Calculated properties

We ran SevenNet-l3i5 (machine-learned potential) on a neutral titanium vacancy defect (site 3 of 3) in Ti8Si7Ge in C2/m (relative to the pure elements, supercell of 32 atoms) (remark: doubtful: it relaxed to a cell whose proportions differ from the given one's by over 8%) and found that its formation enthalpy is 0.38 eV.
We ran PBE+D3(BJ) on a freestanding sheet of poitevinite (H2CuSO5) (2-layer) (remark: doubtful) and found that its cleavage energy is 0.80 J m-2.